DFT results

Hf1 Nb2 Ta2 [C2/m] by HSE06 => mean atomic volume 18.8 A^3/atom